First-principles data

FePSe3 (space group R-3, rhombohedral), -1.2% biaxial strain in the (0001) plane; PBE+D3(BJ) (remark: doubtful); out-of-plane strain ε⊥ for the (0001) orientation 2.235 %
Ge3Si3N8 (space group R-3m, rhombohedral), +0.5% biaxial strain in the (0001) plane; PBE; out-of-plane strain ε⊥ for the (0001) orientation -0.140 %
Eu2SeTe (space group R-3m), +0.8% biaxial strain in the (0001) plane; PBE; out-of-plane strain ε⊥ for the (0001) orientation -0.678 %
Mo2S3Te (space group P-6m2), -2% biaxial strain in the (0001) plane; PBE+D3(BJ); out-of-plane strain ε⊥ for the (0001) orientation 0.844 %
HgZnSTe (space group P3m1), +0.75% biaxial strain in the (0001) plane; r²SCAN; out-of-plane strain ε⊥ for the (0001) orientation -0.512 %
Ru4Pt (space group P-3m1), -1% biaxial strain in the (0001) plane; r²SCAN; out-of-plane strain ε⊥ for the (0001) orientation 0.770 %
Mo2STe3 (space group P3m1, trigonal), -1% biaxial strain in the (0001) plane; rev-vdW-DF2; out-of-plane strain ε⊥ for the (0001) orientation 0.482 %
GaAlP2 (space group R3m), +1.5% biaxial strain in the (0001) plane; PBEsol; out-of-plane strain ε⊥ for the (0001) orientation -0.749 %
dhcp Pd, +2% biaxial strain in the (0001) plane; PBE; out-of-plane strain ε⊥ for the (0001) orientation -1.951 %
Sn2GeSi4 (space group R3m, rhombohedral), +0.5% biaxial strain in the (0001) plane; PBE; out-of-plane strain ε⊥ for the (0001) orientation -0.201 %
Zr3Ge3N8 (space group R3, rhombohedral), -2% biaxial strain in the (0001) plane; r²SCAN; out-of-plane strain ε⊥ for the (0001) orientation 0.929 %
NbWS3Te (space group P3m1, trigonal), -1.6% biaxial strain in the (0001) plane; PBE+D3(BJ); out-of-plane strain ε⊥ for the (0001) orientation 0.453 %
WMo3S4Se4 (space group P3m1, trigonal), -1% biaxial strain in the (0001) plane; r²SCAN+D3(BJ); out-of-plane strain ε⊥ for the (0001) orientation 0.409 %
alpha-Ti3C2Si, -0.8% biaxial strain in the (0001) plane; PBE; out-of-plane strain ε⊥ for the (0001) orientation 0.454 %
SrSn2As2 (space group R-3m, rhombohedral), +1.6% biaxial strain in the (0001) plane; PBEsol; out-of-plane strain ε⊥ for the (0001) orientation -1.472 %
MoSiC2 (space group P3m1, trigonal), -1.5% biaxial strain in the (0001) plane; r²SCAN; out-of-plane strain ε⊥ for the (0001) orientation 0.930 %